First-principles data

* USb2O6 (space group C2/m): HSE06+D3(BJ) (remark: doubtful: the result may have an error that comes from the set-up or the analysis) electron effective mass 6.75 electron masses